An In atom (bonded to 5 O at 2.11 to 2.22 Å) in amorphous InGaZnO4 of low density (5.24 g/cm³) (defect-free, quenched sample 1) was studied in LAK on r²SCAN geometries (remark: such values missed their lab check, which had only other elements; a learned potential made the glass), where its ¹¹⁵In nuclear quadrupole coupling constant (C_Q) equals 204 MHz.